DFT results

When a neutral Co antisite on the Ti site in Ni2CoTi2Si4 [P-3m1, no. 164] (36-atom cell, μi = μi(pure element)) is calculated with SevenNet-l3i5 (machine-learned potential), the formation energy is 1.55 eV.
When a neutral Al interstitial in ordered Hf0.5Zr1.5AlC [P3m1, no. 156] (32-atom cell, μi = μi(pure element)) is calculated with DFT-r2SCAN, the formation energy is -0.97 eV.
We ran rMS-RPBEl on a neutral In antisite on the Au site in In4Au3 [I-43d, no. 220] (28-atom supercell, Au-rich conditions) (remark: doubtful: it includes the strain energy of another functional's geometry) and found that its formation energy is 1.07 eV.
We ran DFT-HSE06 on a neutral In-site vacancy in InSc2YN [P4/mmm, no. 123] (30-atom cell, μi = μi(pure element)) (remark: doubtful: it includes the strain energy of another functional's geometry) and found that its formation energy is 4.12 eV.